Q: What does transition-state theory on HSE06-D3(BJ)//r²SCAN+rVV10 give for tetrakis(dimethylamido)hafnium adsorbed on a full inhibitor layer of HCOOH (bound by HCOOH + OH* → CHO2* + H2O; 4.1 per nm²), less one molecule per cell, on amorphous SiO2 surface bearing 4.1 OH groups per nm² (1.45 nm² surface unit cell) (remark: not checked against measurements; one patch of a glass that a learned potential made; the slab has a lower form; with estimated vibrations)?
A: The log10 of the molecular desorption rate constant in s⁻¹ at 150 °C is 11.9.